Simulation summary

DFT-r2SCAN run on La2Ni2In3 (space group No. 12) finished: reflectance (450 nm) = 51 %, reflectance (550 nm) = 55 %, reflectance (633 nm) = 58 %, reflectance (650 nm) = 58 %
DFT-r2SCAN run on Sc3PdGe3 (space group No. 12) finished: reflectance (450 nm) = 45 %, reflectance (550 nm) = 47 %, reflectance (633 nm) = 46 %, reflectance (650 nm) = 46 %
DFT-r2SCAN run on Y2NiZn (space group Amm2) finished: reflectance (450 nm) = 55 %, reflectance (550 nm) = 56 %, reflectance (633 nm) = 56 %, reflectance (650 nm) = 57 %
DFT-r2SCAN run on Ta2Ir3B5 (space group Imm2) finished: reflectance (450 nm) = 52 %, reflectance (550 nm) = 53 %, reflectance (633 nm) = 54 %, reflectance (650 nm) = 54 %
DFT-r2SCAN run on CaMgCuAl (space group C2/m) finished: reflectance (450 nm) = 69 %, reflectance (550 nm) = 70 %, reflectance (633 nm) = 71 %, reflectance (650 nm) = 71 %
DFT-r2SCAN run on Mg2Rh5GeSi2 (space group No. 127) finished: reflectance (450 nm) = 48 %, reflectance (550 nm) = 53 %, reflectance (633 nm) = 54 %, reflectance (650 nm) = 54 %
DFT-r2SCAN run on La9Ru4In5 (space group I4/mmm) finished: reflectance (450 nm) = 53 %, reflectance (550 nm) = 51 %, reflectance (633 nm) = 48 %, reflectance (650 nm) = 48 %
DFT-r2SCAN run on CrMn6P4 (space group P-6m2) finished: reflectance (450 nm) = 49 %, reflectance (550 nm) = 50 %, reflectance (633 nm) = 51 %, reflectance (650 nm) = 51 %
DFT-r2SCAN run on Sc2NiZn16 (space group No. 160) finished: reflectance (450 nm) = 57 %, reflectance (550 nm) = 54 %, reflectance (633 nm) = 55 %, reflectance (650 nm) = 55 %
DFT-r2SCAN run on Ni5B16 (space group Pmma) finished: reflectance (450 nm) = 42 %, reflectance (550 nm) = 45 %, reflectance (633 nm) = 48 %, reflectance (650 nm) = 49 %
DFT-r2SCAN run on hexagonal NbSi2 finished: reflectance (450 nm) = 53 %, reflectance (550 nm) = 52 %, reflectance (633 nm) = 48 %, reflectance (650 nm) = 47 %
DFT-r2SCAN run on BaRhIrZn (space group R3m) finished: reflectance (450 nm) = 46 %, reflectance (550 nm) = 48 %, reflectance (633 nm) = 48 %, reflectance (650 nm) = 48 %
DFT-r2SCAN run on CaRhIn (space group No. 62) finished: reflectance (450 nm) = 55 %, reflectance (550 nm) = 59 %, reflectance (633 nm) = 62 %, reflectance (650 nm) = 63 %
DFT-r2SCAN run on La4AuZn3 (space group P4/mmm) finished: reflectance (450 nm) = 62 %, reflectance (550 nm) = 62 %, reflectance (633 nm) = 60 %, reflectance (650 nm) = 60 %
DFT-r2SCAN run on CaBi3O6 (space group No. 148) finished: reflectance (450 nm) = 15 %, reflectance (550 nm) = 16 %, reflectance (633 nm) = 15 %, reflectance (650 nm) = 14 %
DFT-r2SCAN run on La3Au4Si4 (space group Immm) finished: reflectance (450 nm) = 51 %, reflectance (550 nm) = 51 %, reflectance (633 nm) = 53 %, reflectance (650 nm) = 53 %
DFT-r2SCAN run on CaHfAu4 (space group No. 123) finished: reflectance (450 nm) = 46 %, reflectance (550 nm) = 38 %, reflectance (633 nm) = 49 %, reflectance (650 nm) = 52 %
DFT-r2SCAN run on Ca3PtGa3Sn2 (space group No. 189) finished: reflectance (450 nm) = 52 %, reflectance (550 nm) = 61 %, reflectance (633 nm) = 57 %, reflectance (650 nm) = 58 %
DFT-r2SCAN run on Hf2Co (space group No. 12) finished: reflectance (450 nm) = 52 %, reflectance (550 nm) = 57 %, reflectance (633 nm) = 56 %, reflectance (650 nm) = 56 %
DFT-r2SCAN run on ZnF3 (space group No. 221) finished: reflectance (450 nm) = 80 %, reflectance (550 nm) = 84 %, reflectance (633 nm) = 71 %, reflectance (650 nm) = 70 %
DFT-r2SCAN run on Zr4CuP (space group P4/mcc) finished: reflectance (450 nm) = 51 %, reflectance (550 nm) = 59 %, reflectance (633 nm) = 59 %, reflectance (650 nm) = 59 %
DFT-r2SCAN run on YNiGaAl3 (space group No. 63) finished: reflectance (450 nm) = 57 %, reflectance (550 nm) = 56 %, reflectance (633 nm) = 58 %, reflectance (650 nm) = 58 %
r2SCAN+rVV10 run on Ga4BiAs3 (space group Amm2) finished: reflectance (450 nm) = 41 %, reflectance (550 nm) = 41 %, reflectance (633 nm) = 42 %, reflectance (650 nm) = 42 %
DFT-r2SCAN run on Ba2Au3Sn4Ge (space group P-4m2) finished: reflectance (450 nm) = 54 %, reflectance (550 nm) = 55 %, reflectance (633 nm) = 55 %, reflectance (650 nm) = 56 %